harmonic transition-state theory on optB88-vdW//rev-vdW-DF2 gives CH3OH(ads) → CH3(ads) + OH(ads) on Mo(110) at an acac precoverage of 2.3 nm⁻² (1.75 nm² cell, acac: acetylacetonate) (remark: the same calculation in rev-vdW-DF2 missed its lab check on clean surfaces' barriers; the layer rearranges into a lower form than its reference; the layer has a lower arrangement that the search missed; the barrier may be too low, as DFT didn't follow the whole path) a log10 of the reverse rate constant in s⁻¹ at 300 °C, per site at unit coverages of -10.7. r2SCAN+rVV10 on r2SCAN geometries predicts that an additional molybdenum atom in the amorphous Sc2O3 matrix (total charge +4, sample mean over the set of cells) (remark: not checked against measurements; a learned potential made the glass; a lower path may be missing) has an E_m (10 Å, from lowest-energy site) of 5.61 eV. r²SCAN predicts that SiGe (F-43m) with 6.25% of the Si atoms replaced by Mg (1.5×10²¹ cm⁻³) (atomically ordered alloy, neutral dopants on a regular lattice, r2SCAN cell of the dopant-free crystal) (remark: not checked against measurements) has a spin–orbit coupling (SOC) contribution to the depth of E_F below the valence band top for the pure host with rigid bands at the same hole density of 0.057 eV. HSE06 on r2SCAN geometries predicts that substitutional Si on the Al site at a perfect basal ⟨a⟩ screw dislocation in aluminum nitride (AlN) in P63mc, No. 186 (Burgers vector 1/3⟨11-20⟩, line along ⟨11-20⟩, core structure: shuffle set, in the middle of a six-membered ring, one defect per 12.4 Å of line) (remark: not checked against measurements) has a thermodynamically stable defect charge state at the core, midgap Fermi level of 1 e, a most stable charge state in the bulk with the Fermi level at mid-gap of 1 e and a Fermi level above the bulk VBM at which the defect at the core changes between charge states +1 and -1 of 4.03 eV. rev-vdW-DF2//r2SCAN+rVV10 predicts that the reaction O-H* + Ta(NtBu)(NEtMe)3 → O-Ta(NtBu)(NEtMe)2* + HNEtMe (first ligand exchange) on α-cristobalite SiO2(101) at a hydroxyl coverage of 4.9 nm⁻² (one OH per silanol Si) (cell area 1.63 nm²) (remark: r2SCAN+rVV10 missed its lab check on barriers; no saddle was found; the barrier from the intact adsorbed state is unknown) has an effective barrier with desorption included (largest climb from any state to a later one along the reaction path) of 0.38 eV. RPBE on rescaled r2SCAN geometries predicts that a freestanding 0.71 nm thick membrane with (10-10) surface orientation, made of ditantalum nitride (Ta2N) in P-3m1, No. 164 (8-layer slab, Ta-terminated on both sides, outermost Ta–Ta interlayer spacing 0.89 Å before relaxation, transport along [1-210] at 300 K) (remark: not checked against measurements; functionals differ widely on its moments) has a Sharvin conductance per unit width with E_F shifted by -0.2 eV of 8.54 G₀/nm, a Sharvin conductance per unit width with E_F shifted by -0.1 eV of 8.92 G₀/nm, a Sharvin conductance per unit width with E_F shifted by +0.1 eV of 6.18 G₀/nm and a Sharvin conductance per unit width with E_F shifted by +0.2 eV of 6.31 G₀/nm. GGA-PBEsol predicts that a foreign Pb atom on the (111) crystal face of copper (Cu) in Fm-3m, No. 225 (stepped (557) surface, unreconstructed, close-packed {100}-faceted steps, 12.4 Å terraces, atomic Pb adsorbed at fcc terrace sites 7.6 Å apart parallel to the step) has a height relative to the unrelaxed terrace of 2.13 angstrom and a nearest Pb–Cu separation of 2.65 angstrom. HISS gives Al on Si's site next to interstitial H in 4H-SiC in P63mc (on the quasi-cubic site of Si, net spin 1 μB at charge -1 and 0 μB at charge -2) (remark: one charge is never the lowest (negative U); the pair isn't bound at some charges; such values missed their lab check) a free-to-bound emission linewidth at 0 K (electron capture in charge state -1) of 0.62 eV and a photoluminescence linewidth at 0 K for recombination of a valence-band hole with the defect in charge state -2 of 0.52 eV. HSE06 on r2SCAN geometries predicts that R3m InGaZnO4 with 11.1% of the Zn atoms replaced by As (1.4×10²¹ cm⁻³) (crystal with Ga and Zn in separate layers, neutral periodic doping, lattice not relaxed after doping (undoped r2SCAN), site symmetry 1, without SOC) (remark: not checked against measurements; another form is close in energy, and other methods may prefer it) has a band velocity at E_F normalised to the undoped value after correction for band folding by the dopant array of 0.97, a fraction of spectral weight remaining in the unfolded band at the Fermi surface (FS) of 88 %, an As-projected weight of the band at E_F of 1.5 % and a band weight on replaced host atom (undoped, at FS) of 0.9 %. HISS gives nitrogen substituting for oxygen together with added hydrogen near the amorphous SiO2/amorphous InGaZnO4 interface (1.1 Å into the a-InGaZnO4 from interface 2) (remark: one site in one model; includes a wider rearrangement of the stack; the passivant doesn't stay bonded at the defect; an unsure charge correction; not checked against measurements) a binding energy E_b referenced to an isolated H atom, positive for a bound state, with the defect charge unchanged at +2 of 3.15 eV. harmonic transition-state theory on RPBE//rev-vdW-DF2 predicts that the reaction cyclo[CH(SiH3)CHCHCHCH]* → (Cp)* + SiH3* on Ni/Si-terminated NiSi(010) (axes b < a < c) has a log10 of the forward rate constant in s⁻¹ at 200 °C of 0.9, a log10 of the forward rate constant in s⁻¹ at 300 °C of 3.2, a log10 of the forward rate constant in s⁻¹ at 400 °C of 4.8 and a log10 of the fraction of gas-phase collisions with the surface that lead to reaction at 300 °C of -8.0. r²SCAN predicts that bulk GaP (F-43m) in which 1.56% of the gallium sites are occupied by carbon (impurity density 3.9×10²⁰ cm⁻³) (periodically repeated neutral dopants, lattice constants fixed at the undoped r2SCAN values, no SOC) (remark: not checked against measurements) has a ΔE_C on doping, lowest sublevel of the split edge of -0.047 eV, a spectral weight of the lowest CBM-derived level of 66 %, a ΔE of the second-lowest split CBM level (doped minus undoped) of 0.113 eV and a spectral weight of the first excited sublevel of the split conduction band minimum (CBM) of 23 %. rev-vdW-DF2//r2SCAN+rVV10 predicts that acetylacetone (enol) adsorbed on Si(100)-(2×1), with one Br on each dimer atom (coverage 0.85 per nm², intact) (remark: not checked against measurements) has an E_ads (negative for stable adsorption) of -0.42 eV. r2SCAN ΔSCF gives the metal atom (of those within 4 Å) whose 1s level changes most at an O vacancy (charge +2) in amorphous In-Ga oxide (In:Ga = 2:1) (remark: not checked against measurements; a learned potential made the glass; some sites aren't minima in HSE06; some sites include a lasting rearrangement of the glass) a 1σ width of the Ga 2p core-level shift (CLS) distribution for the 14 sites where that species is Ga of 0.26 eV. r2SCAN+rVV10 predicts that an adsorbed 5-atom Ru cluster on hydroxylated monoclinic-phase HfO2(-111) carrying 2.3 terminal and 2.3 bridging OH per nm² (lowest-energy 3D or upright configuration) has a shortest Ru-Ru distance in the cluster of 2.26 angstrom, a distance to the nearest surface O atom of 2.07 angstrom, a net Bader charge of the cluster of 0.28 e, a total Hirshfeld spin moment of the cluster of 3.9 Bohr magnetons and a cluster/support interaction energy with the isolated cluster kept at its adsorbed geometry (positive for attraction) of 5.88 eV. harmonic transition-state theory on RPBE//rev-vdW-DF2 gives the reaction Ni(iPr-amd)2* → Ni(iPr-amd)* + iPr-amd* on Al/Ni-terminated NiAl(110) (iPr-amd: N,N'-diisopropylacetamidinate) a log10 of the reverse rate constant in s⁻¹ at 300 °C, per site at unit coverages of -6.9 and a log10 of the fraction of gas-phase collisions with the surface that lead to reaction at 300 °C of -19.9.